Simulation summary

Crystal & Space group & Case & Method & Calculated smallest direct gap [eV] \\
\hline
Cs2SeF2Cl4 & I4/mmm & under uniaxial strain of +1.5% in the [110] direction & DFT-HSE06 & 3.801 \\